CCHO(a) → CCO(a) + H(a) on the Mo(321) facet / r2SCAN+rVV10//rev-vdW-DF2 (remark: not checked against measurements) / reaction energy (each species adsorbed separately) -0.11 eV
reaction Ru(dmbd)(CO)2* → Ru(dmbd)(CO)* + CO* on Ru(10-15), dmbd: 2,3-dimethylbutadiene / rev-vdW-DF2 (remark: this method puts whole depositions too far uphill; a bond is so stretched that an adsorbate may be little more than its pieces) / reaction energy (each species adsorbed separately) -0.12 eV
a-SiO2 (4.1 OH/nm²), reaction [C6H4N3]* + HfCp(NMe2)3 → NMe2* + [C6H4N3]Hf(C5H5)(NMe2)2 (HfCp(NMe2)3 = (cyclopentadienyl)tris(dimethylamido)hafnium) at a full inhibitor layer of benzotriazole (bound by benzotriazole + OH* → C6H4N3* + H2O; 2.1 per nm²), simulation cell cross-section 1.45 nm² / optB88-vdW//r2SCAN+rVV10 (remark: not checked against measurements; one patch of a glass that a learned potential made; the separated products may be too high; the slab has a lower form) / reaction energy (from the separated reactants to the separated products) -0.32 eV